Simulation summary

Crystal, Space group, Method, Remark, net magnetic moment μ [μB per atom]
K₂Co₃S₄, "Ibam, no. 72", r²SCAN, -, 0.00
CsCl-type table salt, -, r²SCAN, -, 0.00
U₂CoOs, "P2₁3, no. 198", r²SCAN, -, 0.00
Zr₉O, "C2/m, no. 12", GGA-PBEsol, -, 0.00
Pr₂Lu₃Au₄, "P6₃/mcm, no. 193", r²SCAN, 4f moments left out, 0.00
tetragonal zinc difluoride, -, r²SCAN, -, 0.00
TlAu₃S₂, "R3̄m, no. 166", r²SCAN+rVV10, -, 0.00
Ni3GeH, Pm-3m, r²SCAN, the magnetic order is undecided, 0.04